crystal	system	method	remark	quadrupole coupling C_Q of ¹⁷O [MHz]	field-gradient asymmetry η
amorphous InGaZnO4 of low density (4.75 g/cm³)	O atom (neighbours Zn at 1.94 Å (which has 4 O), Zn at 1.95 Å (4 O), In at 2.03 Å (5 O); 2.83 Å from the defect) at an O vacancy holding one H (charge -1; as H on metal; the missing O was bonded to 1 In, 1 Ga and 1 Zn; nearest metals Zn at 1.6 Å, Ga at 2.0 Å, In at 2.5 Å, Ga at 3.2 Å and Zn at 3.7 Å)	HSE06 on r²SCAN geometries	such values missed their lab check; a learned potential made the glass; metals trap two of the electrons, and in HSE06 such forms are almost never as stable as charge +1; the sign means little, as η is near 1	4.14	0.99